Computed values

| formula | symmetry | case | functional | remark | result |
|---|---|---|---|---|---|
| AgHg2AlTe4 | I-42m | - | HSE06 | - | lowest ω_opt(Γ) (< 0 if imaginary) 27.48 cm^-1 |
| SrCdF4 | I41/a | on the lattice of SrZnF4 | PBEsol | without LO-TO splitting | highest phonon wavenumber at q = 0 (without LO–TO splitting) 390 cm^-1 |
| Heusler TiCo2Ga | - | +1.5% biaxial strain in the (001) plane | PBEsol | - | electronic DOS in a window of about ±0.2 eV centered on the Fermi energy 0.508 states/eV per atom; average band velocity magnitude at EF 2.638 10⁵ m/s; spin polarisation in the vicinity of the Fermi level 59.90 %; largest on-site spin moment 0.577 μ_B; E(ε) − E(0) 4.085 meV atom⁻¹; average in-plane stress (tensile positive) 3.678 GPa |
| Ni2As2O7 | C2/m | at 15 GPa | HSE06 | - | net magnetic moment μ 0.36 μ_B/atom |
| Sc2YAl2N5 | R3m | - | PBEsol | doubtful: the gap is so narrow that the bands may be crossed or inverted | calculated min. direct gap 1.035 eV |
| CrCu5 | P4/mmm | - | MACE-MPA-0 (machine-learned potential) | not the ground state | Hill shear modulus 36.66 GPa; VRH-averaged elastic modulus E 100.2 GPa; second-order elastic constant C11 205.2 GPa; second-order elastic constant C12 49.96 GPa; second-order elastic constant C13 110.0 GPa; second-order elastic constant C33 195.0 GPa |
| NiPtSn2 | P-3m1 | on the lattice of NiPtBi2 | HSEsol | - | lowest ω_opt(Γ) (< 0 if imaginary) 95.09 cm^-1 |
| Mg2ScIn | P4/mmm | - | PET-OMAD-S (machine-learned potential) | - | bulk modulus 52 GPa |
| TiIr2Al | I4/mmm | - | HSEsol+SOC | - | calculated energy band gap 0.00 eV |
| PtNi2Pb | I-4m2 | on the lattice of PtNi2Ga | PBEsol+DMFT | - | calculated energy band gap 0.00 eV |
| HgPtCl6 | C2/m | - | r2SCAN | doubtful: it includes the strain energy of another functional's geometry | formation energy from the elements -0.62 eV/atom |
| Mg3Nb2O8 | C2/m | -4.5% uniaxial strain along [001] | r2SCAN | without LO-TO splitting | highest phonon wavenumber at q = 0 (without LO–TO splitting) 859 cm^-1 |
| SrN6 | Fddd | at 5 GPa | r2SCAN | - | V/N 13.5 A^3/atom |
| CaCoAuGe2 | F222 | - | PBEsol | - | unit cell dimension a 5.842 angstrom; b lattice parameter 5.852 angstrom; c-axis lattice parameter 10.44 angstrom; crystallographic density Dx 8.213 g/cm^3; average distance from each atom to its closest neighbor 2.616 angstrom; average distance between Au and its 4 nearest neighbours 2.476 angstrom |
| ordered ZnS0.75Se0.25 | Pmn21 | - | PET-OMat-S (machine-learned potential) | - | V/N 21.0 A^3/atom |
| CdMgZnTe3 | Cm | - | PBEsol | - | relative permittivity εr (electronic contribution, averaged over directions) 7.625; isotropically averaged refractive index n(λ → ∞) 2.761 |
| Sc2ZrIn | P4/mmm | +1% biaxial strain in the (001) plane | LDA | - | electronic DOS in a window of about ±0.2 eV centered on the Fermi energy 0.989 states/eV per atom; average band velocity magnitude at EF 2.814 10⁵ m/s; E(ε) − E(0) 0.562 meV atom⁻¹; average in-plane stress (tensile positive) 0.628 GPa |
| YNiB2 | Amm2 | - | r2SCAN | - | V/N 13.6 A^3/atom |
| CS14 | R-3m | at 1.5 GPa | r2SCAN+D3(BJ) | - | lowest ω_opt(Γ) (< 0 if imaginary) 35.81 cm^-1 |
| Hg3As2Cl2 | P-1 | - | HSE06+D3 | - | unit cell dimension a 4.437 angstrom; b lattice parameter 5.974 angstrom; c-axis lattice parameter 8.368 angstrom; crystallographic density Dx 6.588 g/cm^3; average distance from each atom to its closest neighbor 2.446 angstrom; mean nearest-neighbour (NN) separation for chlorine 2.413 angstrom |
| Y2OsAgC | P4/mmm | - | r2SCAN | - | electronic DOS in a window of about ±0.2 eV centered on the Fermi energy 0.416 states/eV per atom |
| BaAu2Ni | R-3m | - | r2SCAN+rVV10+SOC | - | electronic DOS in a window of about ±0.2 eV centered on the Fermi energy 0.646 states/eV per atom; average band velocity magnitude at EF 4.152 10⁵ m/s |
| Cd2MgS2Te | Imm2 | - | r2SCAN | - | average electron effective mass 0.18 m_e |
| MgRhZn | I4mm | - | PBEsol | - | elastic Debye temperature θD 370.5 K |